First-principles data

crystal & system & method & lattice constant a [Å] & mean distance from the doped site to its 12 nearest neighbours [Å] & change in volume per atom [%] \\
\hline
Cr3Si-type Nb$_3$Pt & Si$_{Pt}$, substitution level 1/8 & r²SCAN & 5.163 & 2.824 & -0.480 \\